HSE06 predicts that the (110) surface of Y2CuO4 (Cmce) (9.8 Å film) (remark: doubtful: it includes the strain energy of another functional's geometry) has a surface energy per unit area of 1.47 J m⁻². r2SCAN gives hexagonal Mg2NiSi(11-20) surface (No. 194) (6.1 Å thick) an electron work function of 4.05 eV.